| Formula | Space group | System | Method | Remark | Result |
|---|---|---|---|---|---|
| Ti4MoCu3 | P4/mmm | -1.6% uniaxial strain along [100] | MACE-MPA-0 (machine-learned potential) | - | E(ε) − E(0) 1.048 meV atom⁻¹; uniaxial stress (tension positive) -1.361 GPa |
| orthorhombic Al2 Co1 Fe2 Ga2 | Fmmm | (001) plane strained biaxially by -1.5% | PET-OMAD-S (machine-learned potential) | - | E(ε) − E(0) 7.039 meV atom⁻¹; ⟨σ∥⟩ (tension positive) -6.102 GPa |
| Ti2Fe2Rh2GaAl | P-4m2 | +4.5% shear strain between [100] and [001] | GGA-PBEsol | - | E(ε) − E(0) 9.777 meV atom⁻¹; τ_shear 5.418 GPa |
| LaWO4 | C2/c | -1% biaxial strain in the (010) plane | SevenNet-0 (machine-learned potential) | - | E(ε) − E(0) 1.764 meV atom⁻¹; ⟨σ∥⟩ (tension positive) -1.997 GPa |
| orthorhombic zirconium pentatelluride (ZrTe5) | Cmcm | [001] axis strained uniaxially by -1.5% | SCAN+rVV10 | - | E(ε) − E(0) 1.646 meV atom⁻¹; uniaxial stress (tension positive) -1.030 GPa |
| β-lithium nitride | - | +4.5% shear, axes [11-20] and [1-100] | CHGNet 0.3.0+D3(BJ) (machine-learned potential) | - | E(ε) − E(0) 1.752 meV atom⁻¹; τ_shear 1.565 GPa |
| orthorhombic B1 In3 P4 | Imm2 | (001) plane strained biaxially by +2.4% | PET-MAD-S 1.6 (machine-learned potential) | - | E(ε) − E(0) 3.845 meV atom⁻¹; ⟨σ∥⟩ (tension positive) 0.931 GPa |
| monoclinic Br2 Hf1 S2 | C2/m | ε_biax = +4.5% in the (001) plane, all other strains zero | r²SCAN+D3(BJ) | doubtful: two programs disagree under rev-vdW-DF2 | E(ε) − E(0) 29.29 meV atom⁻¹ |
| monoclinic Ag1 Cu1 Ge1 S3 | Cm | (001) plane strained biaxially by -1.5% | r²SCAN | - | E(ε) − E(0) 2.450 meV atom⁻¹; ⟨σ∥⟩ (tension positive) -1.227 GPa |
| tetragonal Cl1 Pr1 S1 | P4/nmm | +2.4% shear, axes [110] and [001] | MACE-MPA-0+D3(BJ) (machine-learned potential) | - | E(ε) − E(0) 1.356 meV atom⁻¹; τ_shear 0.801 GPa |
| tetragonal Bi3 Ca7 O2 | I4/mmm | ε_biax = +2.4% in the (001) plane, all other strains zero | PET-OMat-S (machine-learned potential) | - | E(ε) − E(0) 9.296 meV atom⁻¹; ⟨σ∥⟩ (tension positive) 2.284 GPa |
| Mg2Ge | Pnma | -1.6% biaxial strain in the (001) plane | CHGNet 0.3.0 (machine-learned potential) | - | E(ε) − E(0) 2.145 meV atom⁻¹; ⟨σ∥⟩ (tension positive) -1.050 GPa |